At the DD-r²SCAN level, C on O's site next to F on O's site in α-quartz SiO2 in P3221 (net spin 0 μB at charge +1 and 1 μB at charge 0) (remark: such values missed their lab check) shows a PL FWHM (0 K, electron capture, initial charge +1) of 0.69 eV and an emission FWHM at 0 K for hole capture in charge state 0 of 0.64 eV.
At the r2SCAN level, a cobalt-for-gallium substitution (Co_Ga) in beta-Ga2O3 in C2/m (gallium site having 6 oxygen neighbours, mean distance 2.00 Å, excess of spin-up over spin-down worth 0 μB at charge 0 and 1 μB at charge -1, charge -1 relaxed to a metastable form) (remark: the spin is unsure; a lower electronic state was found; the host also self-traps holes; such values missed their lab check) shows an emission FWHM at 0 K for hole capture in charge state -1 of 0.59 eV.